reaction Ni(EtCp)2(g) + 3/2 AlI3(g) → NiAl(s) + 1/2 AlI(g) + 7 C2H2(g) + 4 HI(g) by rev-vdW-DF2 (remark: this method missed its lab check, putting depositions too far uphill) -> ΔE_rxn (electronic) 19.41 eV, ΔG_rxn (200 °C, each gas at 1 bar) 11.61 eV, ΔG_rxn (300 °C, each gas at 1 bar) 10.22 eV, ΔG_rxn (400 °C, each gas at 1 bar) 8.83 eV
a-GaZnO (Ga:Zn = 2:1), Ga atom (bonded to 4 O; 3.99 Å from the defect) at interstitial H (charge -1; as H on metal; nearest metals Ga at 1.6 Å, Ga at 2.5 Å, Ga at 2.9 Å, Ga at 3.0 Å and Ga at 3.2 Å) by HSE06 on r²SCAN geometries (remark: such values missed their lab check; a learned potential made the glass; usually not the lowest form at this charge) -> C_Q(⁷¹Ga) 14.2 MHz
bare (0001) β-Si3N4, O atom (in OH; bonded to H, and to Si of the surface; donating an H bond to N) of reacted HCOOH (split into OH (on Si) and CHO (on N and Si)), surface coverage 0.67 nm⁻² by PBEsol ΔSCF on r²SCAN+rVV10 geometries (remark: not checked against measurements; the surface is metastable, as it has a lower form; other products may be lower) -> O 1s core-level shift with respect to the O atom bound to H and C in gaseous HCOOH -3.25 eV
acetic acid adsorbed on bare tetragonal W2N(001), of the β-Mo2N type, coverage 0.68 per nm², reacted: split into C2H3O (on W) and OH (on W), 1 C-O bond opened by vdW-DF2 (remark: the same calculation in r2SCAN+rVV10 missed its lab check; the surface is metastable, as it has a lower form; other products may be lower) -> E_ads for reactive adsorption from the gas phase (negative if exothermic) -3.02 eV
rutile titanium dioxide, Pt_Ti, spin magnetic moments of 1 and 0 μB in charge states -1 and -2, respectively by HSE06 (remark: the spin is unsure; depends on the cell's size) -> configuration-coordinate difference ΔQ between the q = -1 and q = -2 equilibrium geometries 0.99 amu^½ Å, largest atomic displacement between the -1 and -2 charge states 0.04 Å
a-InZnO (In:Zn = 2:1), Zn atom (neighbours O at 1.94, 2.02, 2.06 and 2.10 Å; nearest metal Zn at 2.93 Å; 4.0 Å from the defect) at an O vacancy holding one H (charge 0; as H on metal; the missing O was bonded to 2 In and 2 Zn; nearest metals Zn at 1.8 Å, Zn at 2.1 Å, In at 2.5 Å, In at 2.8 Å and In at 3.1 Å) by r2SCAN (remark: not checked against measurements; a learned potential made the glass; it may ionize in a larger cell; the isotropic part lacks core polarization; this form is never the stable one in HSE06) -> ⁶⁷Zn isotropic hyperfine parameter A_iso 28.3 MHz, zinc-67 principal hyperfine parameter A of smallest magnitude 23.8 MHz, principal ⁶⁷Zn HFCC (middle in magnitude) 25.4 MHz, ⁶⁷Zn hyperfine tensor eigenvalue of greatest magnitude 35.7 MHz
N on O's site with added H near the interface of amorphous SiO2 on amorphous InGaZnO4, 6.3 Å into the amorphous InGaZnO4 from interface 2 by r2SCAN (remark: one site in one model; includes a wider rearrangement of the stack; an unsure charge correction; not checked against measurements) -> detachment energy of hydrogen as a free atom, with the charge state staying at +2 3.70 eV
Sc-substituted Pbca Hf0.5Zr0.5O2 (antipolar orthorhombic), Sc/(all cations) = 12.5%, compensating O vacancy site fraction = 3.12%, epitaxially strained to the (001) plane of the polar phase at +2% biaxial strain, in its own lowest-energy orientation, single Hf14Zr14Sc4O62 SQS by LDA (remark: not checked against measurements) -> energy relative to the polar o-phase (Pca2_1) film -17.4 meV per formula unit
a-InZnO (In:Zn = 1:2), In atom (bonded to 5 O; 3.59 Å from the defect) at an O vacancy holding two H (charge 0; as two H on metals; the missing O was bonded to 1 In and 3 Zn; nearest metals Zn at 1.9 Å, Zn at 2.0 Å, In at 2.1 Å, Zn at 2.7 Å and Zn at 2.9 Å) by r2SCAN (remark: such values missed their lab check, which had only other elements; a learned potential made the glass) -> indium-115 quadrupolar coupling C_Q 194 MHz, asymmetry η_Q of the quadrupole coupling tensor 0.22
a-In–Ga–Zn–O with cation ratio In:Ga:Zn = 1:2:1, O atom (bonded to 1 In and 2 Ga; 2.96 Å from the defect) at interstitial H (charge -1; as a hydroxyl; nearest metals In at 2.6 Å, In at 2.6 Å, Ga at 2.7 Å, Ga at 2.8 Å and Ga at 3.0 Å) by LAK on r²SCAN geometries (remark: such values missed their lab check; a learned potential made the glass; metals trap two of the electrons, and in HSE06 such forms are almost never as stable as charge +1; includes a lasting rearrangement of the glass) -> C_Q (e²qQ/h) of ¹⁷O 3.95 MHz
reaction of the OH⁻ anion with Sn(OH)–OSnOH (model compound for SnO) that cleaves the Sn–O linkage in water, extra explicit H2O: 3, etchant: 1 mol/L, reaction type: hydrolysis by LC-ωPBE-D3(BJ)/SMD//B3LYP-D4 (remark: this method missed its lab check; no saddle was found, so a constrained structure stands in for it; includes the metal's uptake of water; the metal may hold too few waters; forms with a further bridge, which can be much lower, were left out) -> free energy change from the separate reactants to the Sn-O bond-breaking transition state at 25 °C -68.6 kJ/mol
m-hafnia, (Ta_Hf–Sn_Hf) defect complex, most favourable atomic arrangement for each defect charge by HSE06 (remark: not checked against measurements) -> relaxation volume in charge state +1 with the Fermi level at the valence band maximum -2.9 Å^3, ΔV_rel (q = +1, E_F = E_C) -2.9 Å^3, ∂E^f/∂ε_biax, (001) plane, tensile ε > 0, q = +1, E_F = VBM 146 meV/%, formation energy strain slope, uniaxial tension ∥ [100], q = +1, E_F − E_VBM = 0 61 meV/%
Al(CH3CH(CH2)CH3)3 adsorbed on Al-terminated RuAl(100) precovered with 2.5 (Cp) per nm², 1.61 nm² of surface per periodic cell by rev-vdW-DF2 -> longest aluminum-carbon bond length in the adsorbate 2.02 Å, length of the longest C-C bond within the adsorbed species 1.54 Å
rock salt-type AlN:Be,Hf (12.5% Be, 12.5% Hf, relative to all cations), zero pressure, one Al36Be6Hf6N48 SQS by r²SCAN+rVV10 -> cell volume normalized per cation site 17.51 Å^3
CH4 adsorbed on (111)-oriented, Ni/Si-terminated NiSi after prior adsorption of 5.2 CH3 per nm², 1.16 nm² of surface per periodic cell by r²SCAN+rVV10//rev-vdW-DF2 (remark: the same calculation in rev-vdW-DF2 missed its lab check on clean surfaces) -> adsorption energy ΔE_ads (exothermic negative) -0.17 eV, change in adsorbate binding energy from the clean surface (positive = weakened, negative = strengthened) -0.01 eV
gallium antimonide (GaSb), diffusion of interstitial Cu, path: the lowest for long-range travel, charge +1 by r2SCAN (remark: not checked against measurements) -> E_m 0.23 eV